SevenNet-0 (machine-learned potential) gives a neutral Pt vacancy (site 5 of 5) in Mg3WPt12 (P4/mmm) (32-atom cell, from the pure elements) a defect formation energy of 1.36 eV. PBEsol gives a neutral O vacancy (site 1 of 3) in GeSi4O10 (F222) (30-atom cell, from the pure elements) (remark: doubtful: two programs disagree under PBEsol) a defect formation energy of 4.29 eV. MS0 gives a neutral Au vacancy (next to 3 As) in Ba2Au2SnAs (P-6m2) (24-atom cell, from the pure elements) (remark: doubtful: it includes the strain energy of another functional's geometry) a defect formation energy of 1.07 eV. PBEsol predicts that a neutral interstitial Cu atom in Bi2AgRuO6 (No. 146) (30-atom cell, from the pure elements) (remark: doubtful) has a defect formation energy of 0.79 eV. HSE06+D3(BJ) gives a neutral Ta interstitial in TaBSe (R-3m) (24-atom cell, from the pure elements) (remark: doubtful: it includes the strain energy of another functional's geometry) a defect formation energy of 3.44 eV. PET-OMat-S (machine-learned potential) predicts that a neutral Cd-site vacancy (site 1 of 2) in Zn5Cd2S7 (No. 160) (42-atom cell, from the pure elements) has a defect formation energy of 3.20 eV. TM predicts that a neutral Al vacancy in Hf2Ga2Al (P4/mbm) (40-atom cell, from the pure elements) (remark: doubtful: it includes the strain energy of another functional's geometry) has a defect formation energy of 2.26 eV. r²SCAN predicts that a neutral B vacancy in Ga4BAs4Sb (R3m) (40-atom cell, from the pure elements) has a defect formation energy of 0.14 eV. r²SCAN gives a neutral Ge antisite on the Pd site in PdCoCaGe2 (No. 119) (25-atom cell, from the pure elements) (remark: doubtful) a defect formation energy of 1.69 eV. HSE06 predicts that a neutral In-site vacancy in In2HgS4 (No. 141) (28-atom cell, from the pure elements) (remark: doubtful: it includes the strain energy of another functional's geometry) has a defect formation energy of 6.55 eV. PBEsol predicts that a neutral Ag-site vacancy (next to 7 Ag, 2 Au and 2 Sn) in SnAg7Au3 (No. 156) (33-atom cell, from the pure elements) has a defect formation energy of 0.56 eV. AM05 gives a neutral Ta-on-W antisite (site 2 of 2) in Ti2TaW2N5 (P3m1) (40-atom cell, from the pure elements) (remark: doubtful: it includes the strain energy of another functional's geometry) a defect formation energy of -2.14 eV. HSE06 gives a neutral O-site vacancy (site 2 of 3) in Hf2PbSrO6 (No. 44) (30-atom cell, from the pure elements) a defect formation energy of 5.90 eV. r²SCAN gives a neutral Co-on-Ge antisite in LaCoIrGe2 (I-4m2) (25-atom cell, from the pure elements) (remark: doubtful) a defect formation energy of 1.55 eV. LDA predicts that a neutral Se-site vacancy (next to 1 In) in InLaOSe2 (No. 39) (30-atom cell, from the pure elements) (remark: doubtful: it includes the strain energy of another functional's geometry) has a defect formation energy of 1.65 eV. PBEsol gives a neutral Ca vacancy in CaB2SnO6 (R-3) (40-atom cell, from the pure elements) a defect formation energy of 11.08 eV.